At the TASK on r²SCAN geometries level, Zn₂SnO₄ (P₄₁₂₂) doped with 3.1×10^21 cm^-3 Zr on Zn sites (12.5% substitution) (periodic supercell, dopant charge state q = 0, site next to 4 O, undoped r2SCAN cell parameters, site point group 1, SOC not included) (remark: not checked against measurements; the host is distorted throughout the cell; another form is close in energy, and other methods may prefer it) shows a mean energy E_d − E_v of the Zr-derived d level within the conduction band of 6.32 eV, a lower edge of the Zr d level in the conduction band relative to the VBM of 4.71 eV, a top of the Zr d states in the conduction band, measured from the valence band maximum of 9.03 eV, a filling factor of the Zr d level inside the conduction band (CB) of 0.0 % and a percentage zirconium character of the resonant Zr d level in the conduction band of 47 %.